DFT results

We ran rev-vdW-DF2 on CCHCH2CCCHC* → CHCCCH2CHC* + C* on Ir(111) and found that its C-C distance in the transition state (breaking bond) is 2.13 Å, its magnitude of the transition state's imaginary frequency (rigid slab) is 366 cm-1, its net Bader charge on the adsorbate in the transition state is -1.02 e and its zero-point correction to the forward barrier is -0.09 eV.
When CCHCHCCC* → CCHCHCC* + C* on Ru(10-11) is calculated with rev-vdW-DF2, the C-C distance in the transition state (breaking bond) is 1.92 Å, the magnitude of the transition state's imaginary frequency (rigid slab) is 450 cm-1, the net Bader charge on the adsorbate in the transition state is -1.70 e and the zero-point correction to the forward barrier is -0.06 eV.